Computed values

r²SCAN gives LuTi2Ga4 (I4/mmm) a net magnetic moment of 0.00 μB/atom. r²SCAN+D4 predicts that AsO2Cl3 (C2/c) has a net magnetic moment of 0.00 μB/atom. r²SCAN+rVV10 gives cubic BiK₃Te₃ (P2₁3) a net magnetic moment of 0.00 μB/atom. r²SCAN predicts that triclinic FGaLiO₄P (P1̄) has a net magnetic moment of 0.00 μB/atom.